DFT results

According to DFT-PBEsol, GaSrGeH (space group P3m1, No. 156) (+2% biaxial strain in the (10-10) plane) has a lowest optical phonon at the zone centre (negative if imaginary) of 109.1 cm⁻¹. When PbS (Fm-3m) is measured, the smallest direct gap is 0.41 eV (rocksalt, 300 K, direct). At the DFT-PBE level, galena (PbS) (space group Fm-3m) shows a theoretical smallest direct gap of 0.499 eV.